With AM05, we obtain for CaFeO2 [P4/mmm] a net magnetization of 1.00 Bohr magnetons per atom.
With EV93, we obtain for a sheet of HfSSe an ionization potential of 5.59 eV.